Computed values

crystal  symmetry  method  enthalpy of formation [eV per atom]
Cd<sub>3</sub>HgBe<sub>2</sub>Te<sub>6</sub>  P3m1  DFT-HSE06  -0.4
Pb<sub>3</sub>Sn<sub>2</sub>Se<sub>4</sub>Te  R3m  PET-OMAD-S (machine-learned potential)  -0.5
MgZn<sub>2</sub>S<sub>3</sub>  P-4m2  r²SCAN+D3(BJ)  -1.2
Pt4Cu  I4/mmm  RPA@r²SCAN  -0.1